DFT results

1. clean AlN(10-10) surface, ordered monolayer of the thiol C6H5F9S (R-SH → RS* + H*, R = 1H,1H,2H,2H-perfluorohexyl, H* on a surface anion), molecular coverage 2.16 nm⁻², 1 per periodic cell: rev-vdW-DF2 (remark: this kind of calculation missed its lab check; such changes were mostly too negative) ΔWF upon coating (vacuum-level offset, band bending not included) -0.20 eV
2. pristine (111) facet of Ir, ordered monolayer of the thiol C11H22S (R-SH → RS* + ½ H2, R = undec-10-enyl), molecular coverage 5.24 nm⁻², 1 per periodic cell: BEEF-vdW on rev-vdW-DF2 geometries (remark: this kind of calculation missed its lab check; such changes were mostly too negative) Φ_coated − Φ_uncoated -1.76 eV
3. clean NiAl(110) surface, ordered monolayer of the thiol C7H8S (R-SH → RS* + ½ H2, R = benzyl), molecular coverage 4.33 nm⁻², 2 per periodic cell: BEEF-vdW on rev-vdW-DF2 geometries (remark: this kind of calculation missed its lab check; such changes were mostly too negative) Φ_coated − Φ_uncoated -1.28 eV
4. bare Ag(111), ordered monolayer of the carboxylic acid C7H5F9O2 (R-COOH → RCOO* + ½ H2, R = 1H,1H,2H,2H-perfluorohexyl), 2.32 molecules per nm², 1 per cell: optB88-vdW on rev-vdW-DF2 geometries (remark: this kind of calculation missed its lab check; such changes were mostly too negative; noisy by about 0.05 eV) Φ_coated − Φ_uncoated -0.43 eV
5. pristine (10-10) facet of Ru, ordered monolayer of the thiol C12H26S (R-SH → RS* + ½ H2, R = dodecyl), molecular coverage 3.49 nm⁻², 2 per periodic cell: r²SCAN+rVV10 on rev-vdW-DF2 geometries (remark: this kind of calculation missed its lab check; such changes were mostly too negative) Φ_coated − Φ_uncoated -1.37 eV
6. bare Pt(111), ordered monolayer of the thiol C12H23F3S (R-SH → RS* + ½ H2, R = 12,12,12-trifluorododecyl), 4.28 molecules per nm², 2 per cell: optB88-vdW on rev-vdW-DF2 geometries (remark: this kind of calculation missed its lab check; such changes were mostly too negative; noisy by about 0.05 eV) Φ_coated − Φ_uncoated -0.45 eV
7. bare rutile SnO2(110), ordered monolayer of the sulfonic acid C10H5F17O3S (R-SO3H → RSO3* + H*, R = 1H,1H,2H,2H-perfluorodecyl, H* on a surface anion), molecular coverage 2.33 nm⁻², 1 per periodic cell: r²SCAN+rVV10 on rev-vdW-DF2 geometries (remark: this kind of calculation missed its lab check; sensitive to the slab's thickness; such changes were mostly too negative) ΔWF upon coating (vacuum-level offset, band bending not included) -0.90 eV
8. bare anatase TiO2(101), ordered monolayer of the thiol C7H8S (R-SH → RS* + H*, R = benzyl, H* on a surface anion), 5.17 molecules per nm², 2 per cell: optB88-vdW on rev-vdW-DF2 geometries (remark: this kind of calculation missed its lab check; such changes were mostly too negative; protons moved, so the layer isn't quite the equation's product) ΔWF upon coating (vacuum-level offset, band bending not included) -1.23 eV
9. pristine (111) facet of Al, ordered monolayer of the phosphonic acid C12H11O3P (R-PO(OH)2 → RPO3H* + ½ H2, R = biphenyl-4-yl), molecular coverage 4.84 nm⁻², 2 per periodic cell: rev-vdW-DF2 (remark: this kind of calculation missed its lab check; such changes were mostly too negative; a thicker slab binds a little more weakly) Φ_coated − Φ_uncoated -2.11 eV
10. Si(111), with one OH on each top Si atom, ordered monolayer of the silanetriol C8H20O3Si (O-H* + R-Si(OH)3 → O-Si(OH)2R* + H2O, R = octyl), molecular coverage 3.13 nm⁻², 2 per periodic cell: r²SCAN+rVV10 on rev-vdW-DF2 geometries (remark: this kind of calculation missed its lab check; such changes were mostly too negative; the silanes aren't cross-linked) ΔWF upon coating (vacuum-level offset, band bending not included) 0.32 eV